Computed values

r2SCAN gives a Ge2Mn2Y(101) slab (space group I4/mmm) (terminated by Ge over Mn) an outward relaxation of surface Ge atoms relative to the slab center of -0.05 Å.
r²SCAN+U predicts that a MgO5V2(001) slab (space group Cmcm) (terminated by O over V) has an outward relaxation of surface O atoms relative to the slab center of -0.02 Å.
r2SCAN predicts that a Be13Ca(110) slab (space group Fm-3c) (terminated by a half-occupied layer of CaBe over Be) has an outward relaxation of surface Be atoms relative to the slab center of -0.01 Å and an outward relaxation of surface Ca atoms relative to the slab center of 0.03 Å.
r2SCAN predicts that a Ge2Y(010) slab (space group Cmmm) (terminated by Ge over Y, Ge and Ge) has an outward relaxation of surface Ge atoms relative to the slab center of 0.00 Å.
r2SCAN predicts that an α-lithium aluminum hexahydride(21-34) slab (terminated by Li2H3 over Li2Al2H6) has an outward relaxation of surface Li atoms relative to the slab center of -0.13 Å.
r2SCAN predicts that a CeCoGa(20-1) slab (space group C2/m) (terminated by Ce over Ga) has an outward relaxation of surface Ce atoms relative to the slab center of -0.06 Å.
r2SCAN predicts that a defect chalcopyrite manganese gallium selenide(100) slab (terminated by a half-occupied layer of Se over MnGa2) has an outward relaxation of surface Se atoms relative to the slab center of 0.10 Å.
r2SCAN predicts that a LaRh2Si2(103) slab (space group I4/mmm) (terminated by Rh over Si) has an outward relaxation of surface Rh atoms relative to the slab center of -0.35 Å.